Compound  Space group  System  Functional  Remark  Formation enthalpy [eV]
Sc2In2GaN5  No. 160  neutral Va_Sc (site 1 of 2), pure-element reservoirs, 30-atom supercell  DFT-r2SCAN  doubtful: it includes the strain energy of another functional's geometry  9.57
Cd2Sn3ZnO6  No. 8  neutral Zn_i, pure-element reservoirs, 24-atom supercell  HSE06+D3(BJ)  doubtful: it includes the strain energy of another functional's geometry  1.19